DFT results

Compound, Space group, System, Functional, Remark, Result
the reactant complex of the gas-phase reaction MoH2Cp2 + HOSiH2OSiH2OH → MoH(OSiH2OSiH2OH)Cp2 + H2, -, singlet; path: direct proton transfer from the second OH; second reactant: a molecular model of a pair of neighbouring silanols; surface modeled: silica, r2SCAN-D4//ωB97X-D3(BJ), not checked against measurements, enthalpy at 298 K with respect to the infinitely separated reactants -58.4 kJ/mol
migration of Mg atoms through the bulk rhodium lattice, -, -, DFT (PBEsol), the same calculation in r2SCAN missed its lab check, Mg–V pair migration energy (Rh sites) 1.95 eV
"0.781 at.% Mg-substituted Ge (Fd-3m, impurity density 3.4×10²⁰ cm⁻³)", -, "periodic array of neutral dopants, at the undoped r2SCAN lattice, no spin-orbit coupling, conduction band edge taken at L", TASK on r2SCAN geometries, the same calculation in HSE06 missed its lab check; the band edge that is followed isn't the host's outermost in this method, "calculated ΔEg (undoped host, same hole density, jellium background) 0.008 eV"
amorphous InGaZnO_x (In/Ga/Zn molar ratio 3/1/1), -, "In atom (with a share of the trapped electrons; neighbours O at 2.07, 2.27, 2.30 and 2.46 Å; nearest metal Zn at 2.55 Å; 1.92 Å from the defect) at an O vacancy holding one H (charge -1; as H on metal; the missing O was bonded to 2 In and 2 Zn; nearest metals Zn at 1.7 Å, In at 1.9 Å, Zn at 2.2 Å, In at 2.4 Å and Zn at 3.3 Å)", r2SCAN ΔSCF, "not checked against measurements; a learned potential made the glass; it may ionize in a larger cell; metals trap two of the electrons, and in HSE06 such forms are almost never as stable as charge +1; without the cell's charged background, about 0.2 eV higher per unit of positive charge", In 3d core-level binding energy shift relative to the In average in the defect-free film -0.61 eV
in-plane Se_S + V_S pair in a suspended 2H-WS2 monolayer, -, -, rev-vdW-DF2, -, stable charge state at midgap Fermi level 0.00 e
amorphous In-Zn-O with In:Zn = 2:1, -, "O atom (bonded to 2 In and 1 Zn at 2.03 to 2.13 Å), defect-free, quenched sample 8", r2SCAN with semicore states, such values missed their lab check; a learned potential made the glass, C_Q (e²qQ/h) of ¹⁷O -4.47 MHz
"AlN (0001) surface, H-covered", -, "reaction B(C2H5)3(g) + H* → B(C2H5)2* + C2H6(g) (exchange with a surface group; the molecule's C atom bonds to the surface group's H atom, and the rest of the molecule stays on the surface) at a surface Al atom, H on three top atoms in four, 1.00 nm² cell", r2SCAN+rVV10, charges from the smooth valence density, atoms-in-molecules (Bader) charge on the reacting aluminum in the activated complex 2.26 e; atoms-in-molecules (Bader) charge on the reacting hydrogen in the activated complex -0.28 e; atoms-in-molecules (Bader) charge on the reacting boron in the activated complex 0.98 e; atoms-in-molecules (Bader) charge on the reacting carbon in the activated complex -0.16 e
substitutional W on the Ru site at the Σ7(321)[-111] symmetric tilt grain boundary in CsCl-type RuAl, -, 1.0 solute atoms per nm², LAK + Landauer transport, the same calculation in r2SCAN missed its lab check on pure metals' clean boundaries; may not be converged, excess specific resistance relative to the clean boundary -0.030 fΩ m²; resistance-area product 1.15 fΩ m²; electron reflection coefficient R (mean) 61.1 %; areal Landauer conductance 0.5304 ×10¹⁵ S/m²
an α-In2Se3-type monolayer of Al2Te3, -, "in a form with sixfold metals and the middle anion centred (AbCaB), on the polar form's lattice", DFT (PBEsol), "not checked against measurements; the gap closes away from the polar form, so it's sensitive to the k-mesh", energy relative to the polar phase 156.96 meV per 5-atom cell
pristine α-Al2O3(1-102), -, "ordered monolayer of the alcohol C8H18O (R-OH → RO* + H*, R = octyl, H* on a surface anion)", r2SCAN+rVV10 on rev-vdW-DF2 geometries, "not checked against measurements; a small difference, which magnifies errors", grafting energy per additional molecule between grafting densities of 2.74 and 4.11 nm⁻² (negative = favourable) -2.8 eV
protonolysis channel of the gas-phase MoF5 + (CH3)3CNH2 reaction leading to Mo((CH3)3CNH)F4 + HF, -, -, ωB97M-V//ωB97X-D3(BJ), this method missed its lab check on transition metals' reaction enthalpies, "ΔrH(298 K) -42.5 kJ/mol; reaction Gibbs free energy (T = 100 °C, p = 1 bar) -26.0 kJ/mol; reaction Gibbs free energy (T = 200 °C, p = 1 bar) -21.7 kJ/mol; reaction Gibbs free energy (T = 300 °C, p = 1 bar) -17.5 kJ/mol; reaction Gibbs free energy (T = 400 °C, p = 1 bar) -13.5 kJ/mol"
diamond cubic Si, Fd-3m, "C on Si's site next to S on Si's site, in its lowest form at each charge", r2SCAN meta-GGA, -, minimum principal component of the elastic dipole tensor for q = 0 (positive = expansive) -18.5 eV; intermediate eigenvalue of the elastic dipole tensor in charge state 0 (positive for lattice expansion) -18.5 eV; largest principal value of the elastic dipole tensor in charge state 0 (positive for lattice expansion) 3.4 eV
bare Ru(0001) surface, -, "O atom (bonded to C and Si, and to Ru of the surface; one of 2 alike) of intact adsorbed Si(nPr)(OMe)3, coverage 0.63 per nm²", r2SCAN ΔSCF on r2SCAN+rVV10 geometries, not checked against measurements, "core-level O 1s binding-energy shift (relative to O bonded to C and Si in gaseous Si(nPr)(OMe)3, after adding the adsorbate-free surface's work function) 0.20 eV; initial-state part of the O 1s shift (relative to O bonded to C and Si in gaseous Si(nPr)(OMe)3, after adding the adsorbate-free surface's work function) 2.74 eV; final-state (screening) part of the O 1s shift (relative to O bonded to C and Si in gaseous Si(nPr)(OMe)3, after adding the adsorbate-free surface's work function) -2.54 eV"
N on O's site near the interface of amorphous Al2O3 on amorphous InGa3Zn2O8, -, "0.2 Å into the amorphous InGa3Zn2O8 from interface 1, at a site bonded to 1 Al + 1 Ga + 1 Zn, Fermi level at the VBM of amorphous InGa3Zn2O8, against N2 molecules and O2 molecules", HISS, one site in one model; not checked against measurements, formation energy of the 0 charge state 4.78 eV; formation energy of the -1 charge state 7.97 eV
rutile germania, P4_2/mnm, "cadmium-for-germanium substitution (CdGe), charge 0, spin 1, about D2h symmetry, nucleus: Ge with 6 O at 1.87 to 1.89 Å, 3.46 Å from the atom with the most spin, mean of 4 alike", PBEsol on HSE06 geometries, not a gapped ground state in this method, CQ(⁷³Ge) 12.0 MHz; Voronoi spin population of the atom -0.001 electrons
a-CaMgSi2O6, -, "reaction Si-O + HF → Si-F + H-O of one molecule with one Si-O bond, mean over 3 typical bonds", PBE0-D3(BJ) on r2SCAN+rVV10 geometries, the same calculation in r2SCAN+rVV10 missed its lab check on reaction energies; a learned potential made the glass; the search is unsure in glasses with a metal; many such bonds gave no path, "net reaction energy E_rxn (reference: molecule in vacuum and empty glass matrix, negative values favorable) -0.04 eV"
amorphous In-Ga oxide (In:Ga = 2:1), -, "In atom (bonded to 5 O; to 6 O without the defect; 3.96 Å from the defect) at an O vacancy holding one H (charge -1; as H on metal; the missing O was bonded to 2 In and 1 Ga; nearest metals In at 1.6 Å, Ga at 1.8 Å, In at 2.2 Å, In at 3.5 Å and In at 3.5 Å)", HSE06 on r2SCAN geometries, "such values missed their lab check, which had only other elements; a learned potential made the glass; it may ionize in a larger cell; metals trap two of the electrons, and in HSE06 such forms are almost never as stable as charge +1", ¹¹⁵In C_Q 289 MHz
dangling bond of Ge3≡Ge• type near the Ge(110)/GeO2 interface, -, 0.7 Å into the Ge from interface 2, HISS, one site in one model; shallow levels aren't counted, stable charge state at the Ge VBM 0.00 e; stable charge state at the Ge CBM -1 e
N3≡Ga• dangling bond near the SiO2/GaN polar-face interfaces, -, "0.7 Å into the GaN from interface 1, the Ga face, (0001), of GaN against SiO2, total charge 0, reaction: among the atoms of Ga-H + HF, a step that breaks Ga-H and F-H and forms Ga-F, Ga-H and H-H", HSE06 hybrid DFT, one path at one site in one model; an end point may not be fully relaxed; the path dips below its end; not checked against measurements, EFS relative to isolated neutral passivated site + HF(g) -0.38 eV
amorphous Ga-Zn-O with Ga:Zn = 2:1, -, "O atom (bonded to 2 Ga and 1 Zn; 3.48 Å from the defect) at an O vacancy holding two H (charge +2; as one H on metal and a hydroxyl; the missing O was bonded to 2 Ga and 1 Zn; nearest metals Zn at 1.7 Å, Ga at 1.8 Å, Ga at 3.1 Å, Ga at 3.3 Å and Ga at 3.3 Å)", r2SCAN meta-GGA, "not checked against measurements; a learned potential made the glass; includes a lasting rearrangement of the glass; without the cell's charged background, about 0.2 eV higher per unit of positive charge; with the core hole its sign may differ", "initial-state contribution to the O 1s binding energy shift from the average over O atoms in the defect-free film -0.32 eV; O 1s BE shift (initial state only, same atom, defective minus pristine) -0.31 eV"
o-hafnia, Pca2_1, "strontium-strontium pair (SrHf–SrHf), charge -1, spin 1/2, about C1 symmetry, nucleus: Hf with 7 O at 2.02 to 2.29 Å, 3.99 Å from the atom with the most spin", DD-PBE0 on HSE06 geometries, the electron may be partly the host's own; the isotropic part lacks core polarization, isotropic hyperfine coupling constant of ¹⁷⁷Hf 27.2 MHz; dipolar ¹⁷⁷Hf hyperfine coupling constant T (A∥ = a_iso + 2T) 6.09 MHz
NH4⁺-assisted Sn–O cleavage by aqueous HF2⁻ in the Sn(OH)3-OSn(OH)3 model of SnO2, -, "3 further explicit waters, etchant at 1 mol/L, its parts already together, a path on which the metal first binds the new group", ωB97M-V/SMD//B3LYP-D4, "this method missed its lab check; the metal has fewer neighbors than in many solids, so may react far more easily than its film; the metal may hold too few waters; ωB97M-V's barriers on metals are below measured ones; forms with a further bridge, which can be much lower, were left out", log10(k_Eyring/s⁻¹) per bond at 25 °C with 1 mol/L pre-associated etchant 4.1
Mo_i in amorphous ZrO2, -, "charge +4, Fermi level at mid-gap, mean over cells' lowest sites", HSE06 on r2SCAN geometries, not checked against measurements; a learned potential made the glass, solution energy relative to a free Mo atom -6.57 eV
bare Cu(111) surface, -, "C atom (bonded to H, N and 2 C; one of 2 alike) of intact adsorbed (di-sec-butylamino)silane, coverage 1.14 per nm²", PBEsol ΔSCF on r2SCAN+rVV10 geometries, not checked against measurements; the hole is probably overscreened in this small cell, "core-level C 1s binding-energy shift (relative to C bonded to H, N and 2 C in gaseous SiH3(NsBu2), after adding the adsorbate-free surface's work function) -0.66 eV"